{"compound": "rhombohedral TaW₂N₃", "space_group": "R32", "method": "SOGGA", "longitudinal acoustic velocity (polycrystalline average) [km/s]": 6.511, "shear sound speed (polycrystalline) [km/s]": 3.619, "Debye temperature derived from elastic moduli [K]": 553.3}
{"compound": "cubic W₃Ir", "space_group": "Pm-3n", "method": "PET-OMAD-S (machine-learned potential)", "longitudinal acoustic velocity (polycrystalline average) [km/s]": 4.829, "shear sound speed (polycrystalline) [km/s]": 2.368, "Debye temperature derived from elastic moduli [K]": 318.6}
{"compound": "cubic VCu₃", "space_group": "Pm-3m", "method": "SevenNet-l3i5 (machine-learned potential)", "longitudinal acoustic velocity (polycrystalline average) [km/s]": 5.451, "shear sound speed (polycrystalline) [km/s]": 2.663, "Debye temperature derived from elastic moduli [K]": 382.4}
{"compound": "orthorhombic Ga₃AlP₂N₂", "space_group": "Pmm2", "method": "PET-OMat-S (machine-learned potential)", "longitudinal acoustic velocity (polycrystalline average) [km/s]": 6.833, "shear sound speed (polycrystalline) [km/s]": 4.035, "Debye temperature derived from elastic moduli [K]": 531.2}
{"compound": "monoclinic YScSeS", "space_group": "Pm", "method": "PBEsol", "longitudinal acoustic velocity (polycrystalline average) [km/s]": 5.816, "shear sound speed (polycrystalline) [km/s]": 3.358, "Debye temperature derived from elastic moduli [K]": 407.8}
{"compound": "monoclinic Na₂CdGeSeS₃", "space_group": "Cm", "method": "r2SCAN", "longitudinal acoustic velocity (polycrystalline average) [km/s]": 3.506, "shear sound speed (polycrystalline) [km/s]": 1.737, "Debye temperature derived from elastic moduli [K]": 206.6}
{"compound": "tetragonal CoRuAg", "space_group": "I4mm", "method": "PBEsol", "longitudinal acoustic velocity (polycrystalline average) [km/s]": 5.434, "shear sound speed (polycrystalline) [km/s]": 2.915, "Debye temperature derived from elastic moduli [K]": 408.1}
{"compound": "orthorhombic Mg₃Ni₅PdSb₃", "space_group": "Imm2", "method": "PBEsol", "longitudinal acoustic velocity (polycrystalline average) [km/s]": 4.694, "shear sound speed (polycrystalline) [km/s]": 2.244, "Debye temperature derived from elastic moduli [K]": 307.2}